Relaxed structures from a DFT study of these cases:
- bis(ethylbenzene)molybdenum adsorbed on amorphous WO3 with 4.1 OH per nm² (a model of tungsten's native oxide)
- the reaction Mo(PhEt)2 → Mo(PhEt)* + PhEt (Mo(PhEt)2 = bis(ethylbenzene)molybdenum) on amorphous WO3 with 4.1 OH per nm² (a model of tungsten's native oxide)
- the reaction O-H* + Mo(PhEt)2 → O-Mo(PhEt)(PhEt·H)* (Mo(PhEt)2 = bis(ethylbenzene)molybdenum) on amorphous WO3 with 4.1 OH per nm² (a model of tungsten's native oxide)
- the reaction Mo(PhEt)2 → C16H19Mo* + H* (by C-H scission; Mo(PhEt)2 = bis(ethylbenzene)molybdenum) on amorphous WO3 with 4.1 OH per nm² (a model of tungsten's native oxide)

They can include metastable forms and reference structures, such as a clean host or a free molecule. Learned potentials proposed many of the starting structures, and made any amorphous part.

A slab (C16H26MoO75W24, net moment 1.7 μB), relaxed in r2SCAN+rVV10 with the first 41 atoms held:
142
Lattice="13 0 0 -6.5 11.2583 0 0 0 35" pbc="T T F"
O 9.265 6.312 6
O 4.03 7.802 6.834
O 5.082 1.396 6.901
O 6.802 7.093 6.996
W 8.525 6.497 7.505
O 9.619 2.319 7.848
W 5.19 7.299 7.954
O -4.59 11.031 8.09
O 8.461 4.839 8.161
O -3.351 7.589 8.39
W 5.209 1.922 8.495
O -0.436 8.037 8.542
O 4.078 3.421 8.591
O 6.772 2.964 8.651
O 0 2.267 8.779
O 4.562 5.848 8.786
O 1.914 5.646 9.039
W 8.707 3.062 9.056
O 5.324 8.605 9.173
O 6.236 0.538 9.312
O -2.498 9.728 9.434
O 3.776 1.086 9.534
O 7.17 6.813 9.628
W -1.751 8.041 9.59
W 3.144 4.679 9.686
W -3.952 10.958 9.659
O -5.116 9.355 10.006
O -2.032 6.262 10.066
O 8.383 1.628 10.191
O 9.856 3.882 10.182
O 2.038 3.284 10.321
W 0.402 2.379 10.408
O 1.269 0.734 10.642
O -0.513 4.042 10.75
W 6.707 8.163 10.662
W 7.045 0.512 11.014
O 11.819 1.503 11.228
O 2.555 7.682 11.188
O 1.342 10.29 11.179
O 3.686 5.254 11.292
O -0.996 8.367 11.286
O 5.702 9.846 11.327
W -1.921 4.935 11.434
O 5.283 7.307 11.654
O 5.376 0.177 11.761
O -3.509 10.385 11.799
O 9.242 5.718 12.047
O 7.75 7.878 12.215
W 5.142 11.244 12.233
W 3.586 6.992 12.326
O -1.001 6.115 12.443
O 7.22 1.689 12.517
O 3.254 1.68 12.67
O 3.487 10.939 12.729
O 10.658 3.739 12.797
O 0.637 2.841 12.908
W 3.888 0.128 12.953
W -0.722 8.14 13.165
O 0.995 8.658 13.348
W 8.735 6.799 13.365
O -2.717 7.671 13.449
O 2.387 5.985 13.493
O 3.566 8.403 13.587
O -1.384 9.674 13.661
O 6.142 11.22 13.69
O 4.678 5.784 14.111
O 7.259 5.84 14.073
O 5.314 0.89 14.283
W 6.806 1.855 14.334
O 8.62 2.888 14.313
W 2.43 9.749 14.39
O 1.453 11.247 14.395
O 6.073 3.438 14.466
O -3.716 10.894 14.541
W 0.714 3.249 14.586
O 10.945 1.745 14.671
W 10.146 3.705 14.676
O 9.688 5.447 14.674
O 2.603 3.475 14.806
O -0.908 4.057 14.847
O -0.562 7.14 14.843
O 8.193 8.19 14.869
H -1.377 6.643 15.021
W 3.101 5.288 15.096
H 0.489 5.822 15.315
O 3.988 10.44 15.334
O 0.431 1.767 15.547
O 1.104 5.073 15.529
W 6.11 5.434 15.492
W -4.653 9.791 15.631
W 11.772 0.486 15.655
O 1.852 8.992 15.837
H 2.36 7.575 16.085
O 6.713 10.458 16.139
O 7.213 1.75 16.232
O 4.449 4.695 16.247
O 2.897 6.738 16.216
O 6.107 6.919 16.323
H 7.915 1.142 16.488
O 10.122 3.461 16.543
H 7.342 3.509 16.623
O 7.199 4.482 16.66
H 10.559 2.725 17.011
O -3.74 9.582 17.054
O 11.329 1.011 17.24
H 0.599 7.255 17.276
H 4.027 8.979 17.299
H -0.797 4.949 17.648
H 0.208 9.628 17.825
H 4.295 6.653 18.094
H -0.181 3.409 18.244
H 1.656 5.083 18.16
C 0.529 7.549 18.313
C 4.029 8.777 18.362
C -0.371 4.449 18.519
C 0.296 8.908 18.628
C 4.187 7.448 18.819
H 3.715 10.843 18.933
C 0.922 5.131 18.969
H -1.124 4.461 19.31
C 0.695 6.571 19.332
C 3.843 9.829 19.289
H 6.311 5.505 19.629
Mo 2.224 8.248 19.689
H 1.349 4.606 19.828
H 3.882 5.048 19.977
C 0.228 9.318 19.98
C 4.169 7.141 20.203
H 0.087 10.363 20.224
C 5.903 5.399 20.635
C 4.409 5.729 20.65
C 0.617 6.994 20.686
C 3.812 9.541 20.676
H 6.073 4.372 20.961
C 0.39 8.359 21.013
C 3.976 8.204 21.129
H 6.458 6.067 21.297
H 3.641 10.335 21.391
H 0.773 6.271 21.477
H 3.994 5.585 21.652
H 0.368 8.668 22.049
H 3.929 7.984 22.189

A slab (C8H16MoO75W24), relaxed in r2SCAN+rVV10 with the first 41 atoms held:
124
Lattice="13 0 0 -6.5 11.2583 0 0 0 35" pbc="T T F"
O 9.265 6.312 6
O 4.03 7.802 6.834
O 5.083 1.396 6.901
O 6.802 7.093 6.996
W 8.525 6.497 7.505
O 9.619 2.319 7.848
W 5.19 7.299 7.954
O -4.59 11.031 8.09
O 8.461 4.839 8.161
O -3.351 7.589 8.39
W 5.209 1.922 8.495
O -0.436 8.037 8.541
O 4.078 3.421 8.591
O 6.772 2.964 8.651
O 0 2.267 8.779
O 4.562 5.848 8.786
O 1.914 5.646 9.039
W 8.707 3.062 9.056
O 5.324 8.605 9.173
O 6.236 0.538 9.312
O -2.498 9.727 9.434
O 3.776 1.086 9.534
O 7.17 6.813 9.628
W -1.751 8.041 9.59
W 3.143 4.679 9.686
W -3.952 10.958 9.659
O -5.116 9.355 10.006
O -2.032 6.262 10.066
O 8.383 1.628 10.191
O 9.856 3.882 10.182
O 2.038 3.284 10.321
W 0.402 2.379 10.408
O 1.269 0.734 10.642
W 6.707 8.163 10.662
O -0.513 4.042 10.75
W 7.045 0.512 11.014
O 11.819 1.503 11.228
O 2.555 7.682 11.188
O 1.342 10.29 11.179
O 3.686 5.254 11.291
O -0.996 8.367 11.286
W -1.937 4.979 11.432
O 5.7 9.839 11.365
O 5.376 0.121 11.729
O 5.273 7.302 11.674
O -3.527 10.402 11.759
O 9.332 5.696 12.117
O 7.794 7.811 12.173
W 3.579 7.012 12.347
W 5.135 11.246 12.257
O 7.163 1.663 12.513
O 3.313 1.754 12.502
O -0.982 6.119 12.453
O 10.625 3.721 12.795
O 3.48 10.954 12.751
W 3.867 0.193 12.881
O 0.604 2.828 12.968
W -0.766 8.128 13.188
W 8.718 6.781 13.429
O 0.951 8.695 13.36
O 2.401 5.96 13.494
O 3.536 8.406 13.597
O -1.5 9.641 13.64
O -2.671 7.524 13.651
O 6.113 11.209 13.732
O 7.231 5.807 14.04
O 4.669 5.81 14.135
O 5.253 0.867 14.246
W 6.765 1.822 14.347
O 8.582 2.729 14.256
W 2.361 9.725 14.429
O -3.864 11.081 14.388
O 1.4 11.231 14.442
O 6.064 3.419 14.473
W 0.679 3.229 14.647
W 10.152 3.5 14.554
O 10.913 1.702 14.724
O 2.581 3.456 14.845
O 8.112 8.326 14.759
O -0.954 4.012 14.932
O -0.468 7.159 14.872
O 9.566 5.246 15.051
W 3.086 5.268 15.123
H -1.296 6.743 15.162
H 0.489 5.846 15.302
O 3.943 10.423 15.366
O 1.09 5.075 15.499
W 6.089 5.419 15.469
W -4.715 9.931 15.496
O 0.378 1.74 15.598
W 11.731 0.423 15.75
O 1.806 8.96 15.865
O 4.467 4.647 16.227
H 2.307 7.494 16.209
O 6.669 10.457 16.216
O 7.107 1.751 16.252
O 2.89 6.69 16.266
O 6.144 6.867 16.355
H 7.656 1.041 16.6
O 9.927 3.386 16.559
H 7.35 3.466 16.598
O 7.315 4.454 16.61
O -3.653 9.78 16.815
H 10.338 2.686 17.092
Mo 9.387 5.37 17.145
O 11.256 0.988 17.3
H -0.222 6.786 17.315
H -2.323 8.051 17.436
H -0.09 5.15 17.946
H 8.225 8.052 17.916
C -2.766 7.226 17.977
C -0.453 6.156 18.177
C -4.156 7.241 18.265
C -1.94 6.126 18.385
H 7.16 6.052 18.919
C 8.238 6.103 18.859
C -2.569 5.019 19.032
H -1.976 4.135 19.236
H 1.35 6.726 19.234
C 9.025 4.983 19.268
C 0.273 6.701 19.408
H -0.061 7.715 19.636
H 8.559 4.104 19.688
H 0.081 6.079 20.284

A slab (C8H16MoO75W24), relaxed in r2SCAN+rVV10 with the first 41 atoms held:
124
Lattice="13 0 0 -6.5 11.2583 0 0 0 35" pbc="T T F"
O 9.265 6.312 6
O 4.03 7.802 6.834
O 5.083 1.396 6.901
O 6.802 7.093 6.996
W 8.525 6.497 7.505
O 9.619 2.319 7.848
W 5.19 7.299 7.954
O -4.59 11.031 8.09
O 8.461 4.839 8.161
O -3.351 7.589 8.39
W 5.209 1.922 8.495
O -0.436 8.037 8.541
O 4.078 3.421 8.591
O 6.772 2.964 8.651
O 0 2.267 8.779
O 4.562 5.848 8.786
O 1.914 5.646 9.039
W 8.707 3.062 9.056
O 5.324 8.605 9.173
O 6.236 0.538 9.312
O -2.498 9.727 9.434
O 3.776 1.086 9.534
O 7.17 6.813 9.628
W -1.751 8.041 9.59
W 3.143 4.679 9.686
W -3.952 10.958 9.659
O -5.116 9.355 10.006
O -2.032 6.262 10.066
O 8.383 1.628 10.191
O 9.856 3.882 10.182
O 2.038 3.284 10.321
W 0.402 2.379 10.408
O 1.269 0.734 10.642
W 6.707 8.163 10.662
O -0.513 4.042 10.75
W 7.045 0.512 11.014
O 11.819 1.503 11.228
O 2.555 7.682 11.188
O 1.342 10.29 11.179
O 3.686 5.254 11.291
O -0.996 8.367 11.286
W -1.94 4.982 11.427
O 5.719 9.834 11.382
O 5.372 0.131 11.729
O 5.264 7.301 11.657
O -3.519 10.387 11.75
O 9.324 5.635 12.105
O 7.772 7.789 12.182
W 5.137 11.25 12.256
O -0.982 6.105 12.443
W 3.578 7.03 12.356
O 7.167 1.666 12.515
O 3.276 1.709 12.57
O 3.479 10.966 12.73
O 10.676 3.65 12.779
W 3.87 0.15 12.903
O 0.603 2.872 12.975
W -0.729 8.144 13.184
W 8.731 6.746 13.417
O 0.955 8.685 13.366
O 2.406 5.972 13.506
O -2.699 7.556 13.535
O 3.545 8.418 13.598
O 12.596 0.005 13.738
O -1.474 9.646 13.659
O 7.237 5.73 14.025
O 4.679 5.82 14.146
O 5.255 0.851 14.255
O 8.537 2.815 14.254
O 7.902 0.008 14.44
W 6.791 1.764 14.36
O -3.832 10.954 14.413
W 10.173 3.458 14.512
W 2.456 9.781 14.49
O 6.041 3.364 14.557
O 10.885 1.744 14.735
W 0.676 3.276 14.652
O -0.542 7.112 14.843
O 2.58 3.494 14.861
O -0.939 4.083 14.936
O 8.168 8.177 14.857
O 9.632 5.288 14.971
H -1.337 6.568 14.976
W 3.088 5.302 15.141
H 0.496 5.88 15.326
W 6.094 5.327 15.43
O 3.937 10.49 15.361
O 1.102 5.116 15.537
O 0.403 1.777 15.606
W -4.663 9.818 15.551
W 11.83 0.47 15.79
O 1.814 8.979 15.878
O 4.46 4.66 16.249
H 2.338 7.558 16.203
O 6.722 10.383 16.176
O 7.153 1.731 16.277
O 2.908 6.735 16.271
O 6.267 6.742 16.365
H 7.758 1.051 16.591
O 9.953 3.337 16.559
H 7.402 3.385 16.554
O 7.385 4.381 16.591
O -3.653 9.709 16.922
H 10.431 2.662 17.07
Mo 9.315 5.218 17.14
H -0.303 6.773 17.223
O 11.334 0.982 17.349
H -2.457 7.939 17.335
C -2.844 7.1 17.895
H -0.022 5.235 18.034
H 8.145 7.931 18.07
C -0.469 6.225 18.152
C -1.94 6.097 18.393
C 8.797 7.119 18.355
C 8.276 6.009 19.017
C -2.491 4.992 19.055
H 1.278 7.077 19.098
H 7.211 5.957 19.207
H -1.845 4.154 19.294
C 9.1 4.874 19.299
C 0.211 6.976 19.3
H -0.211 7.976 19.412
H 8.695 3.998 19.784
H 0.087 6.445 20.246

A slab (C16H26MoO75W24), relaxed in r2SCAN+rVV10 with the first 41 atoms held:
142
Lattice="13 0 0 -6.5 11.2583 0 0 0 35" pbc="T T F"
O 9.265 6.312 6
O 4.03 7.802 6.834
O 5.082 1.396 6.901
O 6.802 7.093 6.996
W 8.525 6.497 7.505
O 9.619 2.319 7.848
W 5.19 7.299 7.954
O -4.59 11.031 8.09
O 8.461 4.839 8.161
O -3.351 7.589 8.39
W 5.209 1.922 8.495
O -0.436 8.037 8.541
O 4.078 3.421 8.591
O 6.772 2.964 8.651
O 0 2.267 8.779
O 4.562 5.848 8.786
O 1.914 5.646 9.039
W 8.707 3.062 9.056
O 5.324 8.605 9.173
O 6.236 0.538 9.312
O -2.498 9.728 9.434
O 3.776 1.086 9.534
O 7.17 6.813 9.628
W -1.751 8.041 9.59
W 3.144 4.679 9.686
W -3.952 10.958 9.659
O -5.116 9.355 10.006
O -2.032 6.262 10.066
O 8.383 1.628 10.191
O 9.856 3.882 10.182
O 2.038 3.284 10.321
W 0.402 2.379 10.408
O 1.269 0.734 10.642
O -0.513 4.042 10.75
W 6.707 8.163 10.662
W 7.045 0.512 11.014
O 11.819 1.503 11.228
O 2.555 7.682 11.188
O 1.342 10.29 11.179
O 3.686 5.254 11.291
O -0.996 8.367 11.286
O 5.69 9.843 11.347
W -1.921 4.943 11.423
O 5.264 7.296 11.659
O 5.387 0.199 11.762
O -3.489 10.423 11.794
O 9.224 5.695 12.04
O 7.734 7.857 12.195
W 5.116 11.244 12.239
W 3.581 6.986 12.329
O -1.02 6.098 12.449
O 7.239 1.717 12.509
O 3.265 1.736 12.614
O 3.461 10.932 12.742
O 10.635 3.709 12.771
W 3.888 0.188 12.945
O 0.619 2.858 12.931
W -0.773 8.187 13.183
W 8.749 6.78 13.361
O -2.726 7.73 13.388
O 0.961 8.695 13.365
O 2.417 5.989 13.565
O 3.573 8.364 13.618
O -1.4 9.738 13.704
O 6.109 11.24 13.699
O 7.302 5.841 14.136
O 4.699 5.774 14.178
O 5.306 0.957 14.262
O 8.584 2.878 14.332
O 7.89 0.029 14.406
W 6.958 1.639 14.351
W 2.422 9.675 14.398
O -3.773 10.992 14.497
W 0.697 3.273 14.609
W 10.161 3.668 14.621
O 9.731 5.443 14.65
O 10.926 1.796 14.678
O 6.137 3.39 14.666
O 2.58 3.509 14.809
O -0.609 7.148 14.833
O -0.911 4.116 14.855
H -1.363 6.537 14.892
O 8.204 8.232 14.883
W 3.078 5.304 15.197
W 6.097 5.102 15.32
O 3.938 10.514 15.345
H 0.5 5.827 15.483
O 0.414 1.789 15.553
W -4.68 9.866 15.58
W 11.731 0.497 15.682
O 1.103 5.069 15.671
O 1.832 9.021 15.874
O 6.681 10.455 16.136
H 2.315 7.549 16.216
O 7.2 1.643 16.327
O 4.398 4.645 16.302
O 2.909 6.761 16.326
O 10.054 3.502 16.537
O 6.3 6.493 16.568
H 7.831 1.009 16.682
H 7.29 3.123 16.769
O 7.324 4.131 16.876
H 8.279 4.319 16.927
H -3.698 7.232 16.893
H 10.453 2.745 17.004
O -3.753 9.707 17.01
H -1.631 5.869 17.173
O 11.31 1.04 17.262
H 0.404 8.023 17.675
C -3.575 6.623 17.778
C -2.392 5.857 17.942
C 6.036 6.668 17.94
H 5.1 7.23 18.022
H 7.355 8.359 18.077
H -1.473 9.54 18.072
H 5.893 5.688 18.409
H 2.708 8.617 18.422
C 7.16 7.44 18.631
C 0.671 7.943 18.731
C 8.425 6.646 18.789
H 1.582 9.913 18.818
H 0.965 6.905 18.914
C 1.845 8.876 19.036
C -2.2 5.084 19.111
C -1.528 9.168 19.087
H -1.293 4.506 19.235
H -3.417 10.145 19.471
H 6.795 7.732 19.621
C -0.525 8.284 19.57
Mo -2.554 7.245 19.717
C -2.646 9.514 19.89
C 8.638 5.873 19.965
C 9.811 5.092 20.125
H 2.133 8.813 20.088
H 7.896 5.895 20.753
C -0.674 7.747 20.879
H 9.961 4.524 21.034
H 0.063 7.041 21.245
C -2.779 8.974 21.192
C -1.792 8.082 21.688
H -3.648 9.209 21.792
H -1.903 7.638 22.668

A slab (C16H26MoO75W24), relaxed in r2SCAN+rVV10 with the first 41 atoms held:
142
Lattice="13 0 0 -6.5 11.2583 0 0 0 35" pbc="T T F"
O 9.265 6.312 6
O 4.03 7.802 6.834
O 5.083 1.396 6.901
O 6.802 7.093 6.996
W 8.525 6.497 7.505
O 9.619 2.319 7.848
W 5.19 7.299 7.954
O -4.59 11.031 8.09
O 8.461 4.839 8.161
O -3.351 7.589 8.39
W 5.209 1.922 8.495
O -0.436 8.037 8.541
O 4.078 3.421 8.591
O 6.772 2.964 8.651
O 0 2.267 8.779
O 4.562 5.848 8.786
O 1.914 5.646 9.039
W 8.707 3.062 9.056
O 5.324 8.605 9.173
O 6.236 0.538 9.312
O -2.498 9.727 9.434
O 3.776 1.086 9.534
O 7.17 6.813 9.628
W -1.751 8.041 9.59
W 3.143 4.679 9.686
W -3.952 10.958 9.659
O -5.116 9.355 10.006
O -2.032 6.262 10.066
O 8.383 1.628 10.191
O 9.856 3.882 10.182
O 2.038 3.284 10.321
W 0.402 2.379 10.408
O 1.269 0.734 10.642
W 6.707 8.163 10.662
O -0.513 4.042 10.75
W 7.045 0.512 11.014
O 11.819 1.503 11.228
O 2.555 7.682 11.188
O 1.342 10.29 11.179
O 3.686 5.254 11.291
O -0.996 8.367 11.286
O 5.683 9.838 11.323
W -1.927 4.954 11.433
O 5.272 7.295 11.66
O 5.408 0.193 11.776
O -3.473 10.429 11.782
O 9.247 5.73 12.046
O 7.755 7.898 12.209
W 5.13 11.241 12.229
W 3.576 7.012 12.355
O 7.201 1.805 12.466
O -1.002 6.092 12.457
O 3.276 1.743 12.6
O 3.471 10.966 12.719
O 10.573 3.713 12.804
O 0.623 2.859 12.923
W 3.879 0.195 12.952
W -0.749 8.169 13.18
O 0.982 8.71 13.343
W 8.736 6.805 13.368
O 2.383 5.991 13.494
O -2.68 7.644 13.482
O 3.549 8.436 13.584
O -1.419 9.7 13.665
O 6.136 11.207 13.682
O 4.659 5.839 14.136
O 7.259 5.925 14.089
O 5.329 0.928 14.231
W 6.838 1.902 14.258
O 7.924 0.021 14.391
W 2.377 9.754 14.401
O 8.615 2.741 14.516
O 6.114 3.465 14.477
O -3.77 11.006 14.481
W 0.724 3.253 14.604
W 10.173 3.667 14.626
O 10.965 1.735 14.673
O 9.638 5.386 14.702
O 2.605 3.49 14.801
O -0.933 4.037 14.891
O -0.494 7.212 14.852
O -4.721 8.234 14.899
W 3.115 5.308 15.133
H -1.324 6.888 15.232
H 0.494 5.835 15.344
O 3.957 10.444 15.327
O 0.439 1.759 15.539
O 1.101 5.077 15.539
W 6.126 5.511 15.543
W -4.645 9.869 15.596
W 11.759 0.452 15.655
O 1.796 9.035 15.853
O 6.697 10.443 16.127
O 2.886 6.751 16.248
H 2.282 7.533 16.187
O 4.463 4.698 16.251
O 6.963 1.507 16.356
O 6.08 7.005 16.354
H 7.359 0.637 16.513
O 7.308 4.597 16.619
O 10.145 3.438 16.67
H -1.355 5.471 16.893
H 9.22 6.013 16.857
H 7.424 2.185 16.979
H 10.638 2.651 16.982
O -3.696 9.795 17.003
O 11.332 1.009 17.229
C -1.754 6.225 17.561
C -3.128 6.458 17.607
Mo 8.529 3.919 17.975
H 0.174 6.776 18.321
H 0.523 9.638 18.321
C -0.898 6.943 18.382
H -0.863 3.526 18.457
C -3.638 7.387 18.507
H 8.297 7.588 18.524
H 6.536 1.826 18.908
H -0.888 10.545 18.874
H 8.947 1.1 18.963
C 8.686 2.113 19.249
C 7.305 2.536 19.185
C -0.018 9.975 19.209
C -1.398 7.894 19.275
C -2.779 8.084 19.344
H 11.172 1.471 19.547
C -0.793 3.354 19.532
H 5.945 4.186 19.49
C 6.962 3.834 19.626
H 0.173 2.89 19.734
C 9.678 2.957 19.821
H 0.633 10.635 19.787
C 7.983 4.764 19.917
C 11.082 2.447 20.023
H -0.804 4.329 20.02
C 9.348 4.307 20.028
H -3.179 8.831 20.021
H 7.75 5.797 20.131
C -0.463 8.773 20.053
H -2.889 5.026 20.297
H 0.417 8.203 20.364
H -0.956 9.128 20.962
H 11.202 2.282 21.101
